{"compound": "tetragonal AlSi2P", "space_group": "I-42d, No. 122", "system": "(101) face", "method": "r2SCAN meta-GGA", "surface energy σ [J m⁻²]": 1.04}
{"compound": "ilmenite-type CoTiO3", "system": "(10-14) face", "method": "r2SCAN meta-GGA", "surface energy σ [J m⁻²]": 0.98}
{"compound": "Ti3GeN2", "space_group": "P63/mmc", "system": "(10-12) surface", "method": "DFT (PBEsol)", "surface energy σ [J m⁻²]": 1.91}
{"compound": "orthorhombic TeSeO4", "space_group": "Ima2, No. 46", "system": "(11-1) face", "method": "r2SCAN meta-GGA", "surface energy σ [J m⁻²]": 0.37}
{"compound": "rhombohedral V8Ga", "space_group": "R-3, No. 148", "system": "(01-12) face", "method": "r2SCAN meta-GGA", "surface energy σ [J m⁻²]": 2.45}
{"compound": "Y3Ag", "space_group": "Pnma", "system": "(010) surface", "method": "r2SCAN meta-GGA", "surface energy σ [J m⁻²]": 1.17}
{"compound": "trigonal Ca2MnF6", "space_group": "P-3m1, No. 164", "system": "(01-11) face", "method": "r2SCAN meta-GGA", "surface energy σ [J m⁻²]": 0.45}
{"compound": "monoclinic Ag2CdSiSe3S", "space_group": "Cm, No. 8", "system": "(001) face", "method": "r2SCAN meta-GGA", "surface energy σ [J m⁻²]": 0.27}